First-principles data

formula & space group & case & method & strain energy [meV per atom] & average in-plane stress (tensile positive) [GPa] \\
\hline
ordered K$_{0.5}$Rb$_{0.5}$Au & Fm$\bar{3}$m & -2.4% biaxial strain in the (001) plane & PBEsol+D3 & 2.605 & -0.629 \\